DFT results

Task: estimate the DFT (PBEsol) result for randomly placed Cu atoms on W sites in WC [P-6m2] (11.8 per 100 lattice sites, or 24% of the W sites).
Answer: typical Cu–Cu nearest-neighbor distance 2.76 Å, typical separation of Cu from its nearest W neighbour 2.75 Å, typical separation of Cu from its nearest C neighbour 2.13 Å, typical W–W nearest-neighbor distance 2.81 Å, typical separation of W from its nearest C neighbour 2.12 Å and typical C–C nearest-neighbor distance 2.73 Å